Computed values

With LDA, we obtain for TiFe2Si (#225) a cell volume per atom of 10.9 Å³ per atom.
With SevenNet-l3i5 (machine-learned potential), we obtain for Ba2BiBr (#166) a C44 of 12.39 GPa, a ν_VRH of 0.333, a polycrystalline longitudinal elastic wave velocity v_l of 2.313 km/s, an isotropic aggregate V_S of 1.158 km/s and a Debye temperature derived from elastic moduli of 110.9 K.
With LDA (VWN), we obtain for Ti5Ir (#123) an electronic DOS in a window of about ±0.2 eV centered on the Fermi energy of 1.293 states/eV per atom.
Calculations on Rb3KMg2Pb2 (Pm) with MGGAC yield a calculated bandgap of 0.56 eV.
Calculations on InGeS3 (#12) with rev-vdW-DF2 yield a cell volume per atom of 22.8 Å³ per atom.
With WC, we obtain for TiNiSi2 (#123) an electronic DOS in a window of about ±0.2 eV centered on the Fermi energy of 0.485 states/eV per atom and an average electron speed at the Fermi level of 4.142 10⁵ m/s.
With rVV10, we obtain for C3H3BrN2O3 (P21/m) (+0.5% biaxial strain in the (001) plane) a cell volume per atom of 11.8 Å³ per atom.
With MS-PBEl, we obtain for C6Al2Cl10N2S4 (#2) a calculated bandgap of 0.97 eV.
Calculations on Co3Cu3Sb2 (#38) with GGA-PBEsol yield a ΔE_f of 0.09 eV per atom.
Calculations on Ba2AgAuTe2F2 (#115) with HLE16 yield a calculated direct band gap of 2.012 eV.
Calculations on BiInF6 (#148) with r²SCAN (remark: doubtful: two programs disagree under PBEsol) yield a ν_VRH of 0.161.
Calculations on CoGe2 (#140) with HSE06 yield a cell volume per atom of 13.4 Å³ per atom.
Calculations on Cs2NaVClF5 (#107) (↑↓↑↓ spin stacking of (101) planes) with GGA-PBEsol yield a cell volume per atom of 18.8 Å³ per atom.
With GFN1-xTB (tight binding), we obtain for TaNb3S8 (#44) (pressure: 3 GPa) an electronic DOS in a window of about ±0.4 eV centered on the Fermi energy of 0.902 states/eV per atom.
Calculations on Ti6MoFe (#139) with EAM (force field) yield a cell volume per atom of 16.5 Å³ per atom.
Calculations on K2Ag2TiSe4 (#21) with SevenNet-l3i5+D3(BJ) (machine-learned potential) yield a frequency of the lowest Γ-point optical mode (negative values denote imaginary frequencies) of 16.44 cm-1.
With HSE06, we obtain for Sc3Rh2Pt (#123) (under biaxial strain of -1% in the (001) plane) a calculated bandgap of 0.00 eV.
Calculations on GeH2Br2 (#12) with LDA (remark: doubtful: it relaxed to a cell whose proportions differ from the given one's by over 8%) yield a calculated bandgap of 2.10 eV.
Calculations on Pd3Cd (P63/mmc) with HISS yield an electronic DOS in a window of about ±0.2 eV centered on the Fermi energy of 0.336 states/eV per atom.
With BEEF-vdW, we obtain for Hg3ZnSe2Te2 (R3m) a cell volume per atom of 33.1 Å³ per atom.
Calculations on BAl4N2P3 (#119) with LDA yield an electronic DOS in a window of about ±0.2 eV centered on the Fermi energy of 0.109 states/eV per atom.
Calculations on Cd4MnPd5 (#123) (↑↓↑↓ spin stacking of (110) planes) with HSE06 yield a calculated bandgap of 0.00 eV.
Calculations on WCoPt2 (#139) (↑↓↑↓ spin stacking of (110) planes) with GGA-PBEsol yield a D_calc of 18.99 g/cm³ and an average nearest-neighbor distance ⟨d_NN⟩ of 2.666 Å.
Calculations on In4N3P (#8) (under biaxial strain of +0.8% in the (001) plane) with r²SCAN yield a cell volume per atom of 18.0 Å³ per atom.